First-principles data

Calculations on Fe<sub>13</sub>Si<sub>2</sub> [P-1, triclinic] with r2SCAN meta-GGA yield a bulk modulus K of 171 GPa.

Calculations on Ag<sub>18</sub>CoN<sub>6</sub>Se<sub>5</sub>O<sub>18</sub> [P3, trigonal] with r2SCAN meta-GGA yield a ΔH<sub>f</sub> of -0.08 eV/atom.

With r2SCAN+rVV10, we obtain for Sc<sub>7</sub>Si<sub>2</sub>Te<sub>2</sub> [Imm2, orthorhombic] a ΔH<sub>f</sub> of -0.89 eV/atom.

With r2SCAN+rVV10, we obtain for Fe<sub>2</sub>IrGa [F-43m, cubic] a V/N of 12.8 Å3/atom.

Calculations on PtVO<sub>4</sub> [I4<sub>1</sub>md, tetragonal] with r2SCAN+U+rVV10 yield a magnetic moment per atom of 0.00 μB/atom.

With r2SCAN meta-GGA, we obtain for C40 TaGe<sub>2</sub> a magnetic moment per atom of 0.00 μB/atom.

Calculations on EuRh3B [Pm-3m] with r2SCAN+rVV10 yield a ΔH<sub>f</sub> of -0.54 eV/atom.

With r2SCAN, with the LDA for the positron, we obtain for Zr<sub>4</sub>PtCu [I422, tetragonal] a lifetime of delocalized positrons in the perfect lattice of 147 ps.